* RuSi (No. 221), under a constant hydrostatic pressure of 8 GPa, in shear on (110) along [001], other stresses relaxed, stress and strain counted from the hydrostatic state: r2SCAN ε⊥ (normal to the slip plane) at shear strain γ = 1.4% 0.0 %, ε⊥ (normal to the slip plane) at shear strain γ = 3.5% 0.0 %, ε⊥ (normal to the slip plane) at shear strain γ = 7% 0.4 %, ε⊥ (normal to the slip plane) at shear strain γ = 10.5% 1.0 %